Crystal, Symmetry, Case, Method, Remark, Magnetic moment [μ_B/atom], observed
Fe2MgSr3O9, P-3m1, -4.5% biaxial (0001) strain at constant perpendicular cell length, PBEsol, -, 0.00, -
In4Cu2Co, R-3m, -, HSE06, -, 0.23, -
Fe2Ni3Co5, Amm2, at the lattice parameters of Co5Ni3Pt2, PBEsol, -, 1.52, -
IrF4, Fdd2, 5 GPa, PBEsol, -, 0.20, -
RhCoNi2Pt2, Cm, -, HISS, -, 0.98, -
K2MnS2, Ibam, -, PBEsol, -, 1.00, -
Ni5Al3, P3m1, -, r2SCAN, -, 0.24, -
Pb5CoGd, P4/mmm, at the lattice parameters of GdCoIn5, PBEsol, -, 1.02, -
Pd7Pt3Fe2, C2/m, under +5.4% shear between [010] and [100], PBEsol+SOC, -, 0.73, -
V5MgO12, C2, uniaxial strain ε = +1% along [100], r2SCAN, -, 0.17, -
Co3Fe2Mn5, P4/mmm, +2% biaxial (100) strain at constant perpendicular cell length, PBEsol, -, 1.80, -
OsMnBaO6, P312, -, HSE06, -, 0.33, -
Au2U, Cmmm, -, BEEF-vdW, -, 0.00, -
NiCrF6, R-3, -, PBEsol+SOC, -, 0.00, -
MnTe2, Cmce, +1.6% biaxial (001) strain at constant perpendicular cell length, r2SCAN+rVV10, -, 1.06, -
Ni3PtFe2Mn2, I4mm, -, LDA, -, 1.14, -
Fe2CrSi3, Cmmm, -, LDA, doubtful: it relaxed to a cell whose proportions differ from the given one's by over 8%, 0.00, -
GaNi2Co, P4/mmm, -, LDA, -, 0.42, -
Co4Pt3Fe4Mn, Pmmm, -, HSE06, doubtful: it relaxed to a cell whose proportions differ from the given one's by over 8%, 2.12, -
Pt5Pd4Co4, I4/m, -, PBEsol, -, 0.83, -
Co3GeTe4, I-42m, spins ferromagnetic, PBEsol, -, 0.07, -
IrPt4Ag3, P3m1, -, TASK, -, 0.26, -
hcp Ni, P6_3/mmc, under +0.75% shear between [0001] and [1-100], r2SCAN, -, 0.70, "unstrained Ni (fcc, Fm-3m): saturation moment per atom = 0.6 μB"
DyPd5Ge2, Immm, -, PBEsol, -, 0.58, -
PtNi, Pmma, 6 GPa, r2SCAN, -, 0.66, "PtNi (disordered, Fm-3m) at ambient pressure: saturation moment per atom = 0.25 μB (disordered, vibrating sample magnetometer)"
SnMnNa2Se4, I-4, -, DD-PBE0, -, 0.00, -
Ni3CoFe2Mn2, Fmmm, -, PBEsol, "doubtful: the cells may differ in a second way, such as a distortion that only some of them made, so their differences needn't come from the stated change", 0.00, -
Bi2MnPb3O9, P-3m1, -, TM, -, 0.21, -
ZrMn6Ge6, P6/mmm, spins 120° order, WC, -, 0.00, -
Ni2CoTiGe2, P4mm, -, LDA, -, 0.23, -
NbMn4Co, F-43m, -, HSE06, doubtful: the cell isn't fully relaxed, 2.52, -
InNiCoSb, Pmma, -, PBEsol, -, 0.16, -